DFT results

1. Nb6AuIn [F4132]: r2SCAN average volume per atom 18.2 Å³ per atom
2. Rh<sub>2</sub>PtLaO<sub>6</sub> [Cmmm, No. 65]: r2SCAN E<sub>form</sub> -1.55 eV per atom
3. Ti<sub>3</sub>HfN<sub>4</sub> [Pm-3m, No. 221], spin-orbit: if heavy: Eliashberg theory (on r2SCAN's linear response, with PBEsol's spin-orbit correction) clean-limit coherence length (r2SCAN, with any SOC correction) 37 nm, r2SCAN pairing gap variation over the Fermi surface, with spin-orbit correction if any 34 %, product λ⟨ω²⟩ of EPC constant and mean square phonon frequency in r2SCAN, with any SOC correction 1137 meV²
4. Bi<sub>3</sub>NaS<sub>5</sub> [P-1, No. 2]: a learned potential, harmonic, on a structure that the potential relaxed and DFT didn't lowest zone-center optical phonon frequency (MLIP, imaginary shown as negative) -37 cm^-1, highest zone-centre mode wavenumber from an ML force field neglecting LO/TO splitting 270 cm^-1, lowest cell-doubling zone-boundary phonon frequency (MLIP, imaginary modes shown as negative) -33 cm^-1, largest imaginary phonon frequency from a machine-learning potential (given as negative, 0 if none) -37 cm^-1, upper limit of the phonon spectrum predicted by an ML potential 281 cm^-1